Computed values

Formula; Symmetry; System; Theory; Polarization anisotropy of the absorption onset with spin-orbit coupling [eV]; Absorption coefficient α at λ = 589 nm (SOC included) [per μm]; Solar cell efficiency limit η_max at 500 nm absorber thickness including spin-orbit interaction [%]; High-frequency dielectric constant in the independent-particle approximation with spin-orbit coupling; Abbe number including spin–orbit coupling
SnSbSF3; P1; gap: HSE06, wavelength: 589, thickness: 500; r2SCAN with spin-orbit coupling, by independent particles and with the shift to HSE06's gap; 0.50; 0.00; 1.4; 4.30; 14.3